Computed values

Tl2ReI2Cl4 (space group C2/m) by hybrid DFT (HSE06) → theoretical band gap E_g 2.40 eV